First-principles data

wurtzite CdS (space group P63mc), interstitial P; r2SCAN+rVV10 (remark: this charge state isn't settled); nearest-neighbour distance dNN of P (neighbour: S), charge +3 2.16 Å; nearest-neighbour distance dNN of P (neighbour: S), charge +1 2.11 Å; nearest-neighbour distance dNN of P (neighbour: S), charge 0 2.08 Å; nearest-neighbour distance dNN of P (neighbour: S), charge -1 2.13 Å